compound  space group  system  method  result
indium tellurate  P321  at 300 K  r2SCAN  phonon thermal conductivity along the a axis 8.2 W m⁻¹ K⁻¹; lattice contribution to the b-axis thermal conductivity 8.2 W m⁻¹ K⁻¹; LTC along the c-axis 8.5 W m⁻¹ K⁻¹
Sc2Se2S  C2/m  at 600 K  r2SCAN  κ_lat 2.2 W m⁻¹ K⁻¹; lattice thermal conductivity κ_l in the absence of isotopic disorder 2.2 W m⁻¹ K⁻¹; κ_ph with boundary scattering for 100 nm grains 1.8 W m⁻¹ K⁻¹; thermal diffusivity of the lattice 1.3 mm²/s; isochoric heat capacity per unit volume 1.75 MJ/(m³ K); heat-capacity-weighted phonon–phonon linewidth in per cent of frequency 3.6
CaMg5S6  C2/m  at 300 K  r2SCAN  phonon thermal conductivity along the a axis 6.5 W m⁻¹ K⁻¹; lattice contribution to the b-axis thermal conductivity 5.9 W m⁻¹ K⁻¹; LTC along the c-axis 6.8 W m⁻¹ K⁻¹
FeOF  P42/m  at 300 K  r2SCAN+U  κ_lat 8.0 W m⁻¹ K⁻¹; lattice thermal conductivity κ_l in the absence of isotopic disorder 8.0 W m⁻¹ K⁻¹; κ_ph with boundary scattering for 100 nm grains 6.1 W m⁻¹ K⁻¹; thermal diffusivity of the lattice 2.6 mm²/s; isochoric heat capacity per unit volume 3.02 MJ/(m³ K); heat-capacity-weighted phonon–phonon linewidth in per cent of frequency 2.1
Ba3Rh2O9  R-3c  at 600 K  r2SCAN  phonon thermal conductivity along the a axis 1.3 W m⁻¹ K⁻¹; lattice contribution to the b-axis thermal conductivity 1.3 W m⁻¹ K⁻¹; LTC along the c-axis 1.2 W m⁻¹ K⁻¹
Y2MgTe4  C2/m  at 300 K  r2SCAN+rVV10  κ_lat 2.4 W m⁻¹ K⁻¹; lattice thermal conductivity κ_l in the absence of isotopic disorder 2.4 W m⁻¹ K⁻¹; κ_ph with boundary scattering for 100 nm grains 1.7 W m⁻¹ K⁻¹; thermal diffusivity of the lattice 1.9 mm²/s; isochoric heat capacity per unit volume 1.25 MJ/(m³ K); heat-capacity-weighted phonon–phonon linewidth in per cent of frequency 2.3
LaMoN3  R3c  at 600 K  r2SCAN  κ_lat 2.9 W m⁻¹ K⁻¹; lattice thermal conductivity κ_l in the absence of isotopic disorder 3.0 W m⁻¹ K⁻¹; κ_ph with boundary scattering for 100 nm grains 2.6 W m⁻¹ K⁻¹; thermal diffusivity of the lattice 1.0 mm²/s; isochoric heat capacity per unit volume 2.91 MJ/(m³ K); heat-capacity-weighted phonon–phonon linewidth in per cent of frequency 5.4
lithium aluminum nitride  Ia-3  at 300 K  r2SCAN  κ_lat 12 W m⁻¹ K⁻¹; lattice thermal conductivity κ_l in the absence of isotopic disorder 13 W m⁻¹ K⁻¹; κ_ph with boundary scattering for 100 nm grains 8.5 W m⁻¹ K⁻¹; thermal diffusivity of the lattice 3.9 mm²/s; isochoric heat capacity per unit volume 3.12 MJ/(m³ K); heat-capacity-weighted phonon–phonon linewidth in per cent of frequency 1.3
NiTe6O13  R-3  at 600 K  r2SCAN+U  phonon thermal conductivity along the a axis 1.3 W m⁻¹ K⁻¹; lattice contribution to the b-axis thermal conductivity 1.3 W m⁻¹ K⁻¹; LTC along the c-axis 1.1 W m⁻¹ K⁻¹
α-copper(II) niobate  -  at 300 K  r2SCAN  κ_lat 4.0 W m⁻¹ K⁻¹; lattice thermal conductivity κ_l in the absence of isotopic disorder 4.1 W m⁻¹ K⁻¹; κ_ph with boundary scattering for 100 nm grains 3.1 W m⁻¹ K⁻¹; thermal diffusivity of the lattice 1.5 mm²/s; isochoric heat capacity per unit volume 2.74 MJ/(m³ K); heat-capacity-weighted phonon–phonon linewidth in per cent of frequency 2.1
potassium iron disulfide  C2/c  at 300 K  r2SCAN  phonon thermal conductivity along the a axis 1.0 W m⁻¹ K⁻¹; lattice contribution to the b-axis thermal conductivity 0.56 W m⁻¹ K⁻¹; LTC along the c-axis 3.0 W m⁻¹ K⁻¹
Ba6SrZr(BO3)6  R-3  at 600 K  r2SCAN  κ_lat 0.95 W m⁻¹ K⁻¹; lattice thermal conductivity κ_l in the absence of isotopic disorder 0.96 W m⁻¹ K⁻¹; κ_ph with boundary scattering for 100 nm grains 0.88 W m⁻¹ K⁻¹; thermal diffusivity of the lattice 0.39 mm²/s; isochoric heat capacity per unit volume 2.47 MJ/(m³ K); heat-capacity-weighted phonon–phonon linewidth in per cent of frequency 6.6
hexalithium uranate  R-3m  at 600 K  r2SCAN  κ_lat 4.8 W m⁻¹ K⁻¹; lattice thermal conductivity κ_l in the absence of isotopic disorder 4.8 W m⁻¹ K⁻¹; κ_ph with boundary scattering for 100 nm grains 3.8 W m⁻¹ K⁻¹; thermal diffusivity of the lattice 1.4 mm²/s; isochoric heat capacity per unit volume 3.33 MJ/(m³ K); heat-capacity-weighted phonon–phonon linewidth in per cent of frequency 6.3
Na2ZnPt2O6  C2/m  at 600 K  r2SCAN  κ_lat 3.8 W m⁻¹ K⁻¹; lattice thermal conductivity κ_l in the absence of isotopic disorder 3.8 W m⁻¹ K⁻¹; κ_ph with boundary scattering for 100 nm grains 3.1 W m⁻¹ K⁻¹; thermal diffusivity of the lattice 1.2 mm²/s; isochoric heat capacity per unit volume 3.22 MJ/(m³ K); heat-capacity-weighted phonon–phonon linewidth in per cent of frequency 4.7
Sc3IrO6  R-3  at 300 K  r2SCAN  κ_lat 12 W m⁻¹ K⁻¹; lattice thermal conductivity κ_l in the absence of isotopic disorder 12 W m⁻¹ K⁻¹; κ_ph with boundary scattering for 100 nm grains 6.7 W m⁻¹ K⁻¹; thermal diffusivity of the lattice 4.3 mm²/s; isochoric heat capacity per unit volume 2.68 MJ/(m³ K); heat-capacity-weighted phonon–phonon linewidth in per cent of frequency 1.2
olivine LiMgAsO4  -  at 300 K  r2SCAN  κ_lat 3.4 W m⁻¹ K⁻¹; lattice thermal conductivity κ_l in the absence of isotopic disorder 3.4 W m⁻¹ K⁻¹; κ_ph with boundary scattering for 100 nm grains 2.7 W m⁻¹ K⁻¹; thermal diffusivity of the lattice 1.2 mm²/s; isochoric heat capacity per unit volume 2.79 MJ/(m³ K); heat-capacity-weighted phonon–phonon linewidth in per cent of frequency 5.7